Compound & Space group & System & Theory & Remark & Result \\
\hline
rhombohedral bismuth iodide & R$\bar{3}$ & free-standing 2D crystal, 2-layer & PBE+D3 & - & CBM depth below vacuum 3.93 eV \\
Co$_{4}$Mo$_{2}$NbHfSi$_{4}$ & Pm & - & DFT-PBE & - & density 8.491 g/cc; mean distance to the closest neighbouring atom 2.387 Å; unit-cell parameter a 6.205 Å; b-axis lattice constant 3.632 Å; c lattice constant 7.041 Å; ∠(a, c) of the conventional cell 90.37 deg \\
NbTiSiGe & Cm & (010)-oriented surface, t$_{film}$ = 5.4 Å & DFT-PBE & - & surface formation energy 1.37 J m-2 \\
SrMgO4 & P21/c & - & DFT-PBEsol & - & isotropic aggregate V$_{S}$ 3.440 km s⁻¹; Debye temperature Θ$_{D}$ from the average sound velocity 501.1 K \\
β-LiAsSe$_{2}$ & - & (010)-oriented surface, t$_{film}$ = 13.5 Å & DFT-PBE & doubtful: it includes the strain energy of another functional's geometry & surface formation energy 0.11 J m-2 \\
theta-CuAl$_{2}$ & I4/mcm & (101)-oriented surface, t$_{film}$ = 9.5 Å & DFT-PBE & - & surface formation energy 1.13 J m-2 \\
HfZr2Se6 & P-1 & Ta substituting for Hf, 1 in 4 & PBE+D3(BJ) & doubtful & energy of substitution 1.81 eV \\
hexagonal-diamond Ge & P63/mmc & Si substituting for Ge, 1 in 36 & SevenNet-l3i5 (machine-learned potential) & - & energy of substitution 0.03 eV \\